DFT results

Calculations on 2H-silicon carbide (space group #186) (started as wurtzite) with GGA-PBE yield a structural energy difference relative to the R3m form of 4.38 meV atom⁻¹.